Simulation summary

| compound | symmetry | case | functional | density of states N(E) averaged over approximately E$_F$ ± 0.4 eV [states/eV per atom] |
|---|---|---|---|---|
| Y4ZrN5 | I4/m | neutral Y vacancy, 30-atom cell | HISS | 0.000 |
| InZn$_{12}$ | No. 139 | Ga substitutional on Zn (site 3 of 3), dopant: Ga, 4.17% | DFT (r2SCAN) | 0.286 |
| beta-MoB$_2$ | - | - | r²SCAN+SOC | 0.285 |
| In3Al2N3As2 | Cm | neutral Al vacancy (3-fold site), 30-atom cell | r²SCAN+SOC | 0.277 |